First-principles data

[r2SCAN ΔSCF on r2SCAN+rVV10 geometries] wurtzite ZnO(10-10) face after fluorination to 11.9 F atoms per nm², surface Zn atom (bonded to 2 F and O, and to 2 F of the adsorbate; 2.6 Å below the adsorbate-free surface's top heavy atom) beside reacted MoF6 (split into F5MoO (with O from the slab, on Zn) and F (on Zn)), surface concentration Γ = 0.75 nm⁻² (remark: its lab check passed, but had no case like this; the surface is metastable, as it has a lower form; its calibration, in a metal, may not carry over; other products may be lower): Zn 2p3/2 binding energy (referenced to the vacuum level of the adsorbate-free surface, calibrated to one measured line) = 1028.89 eV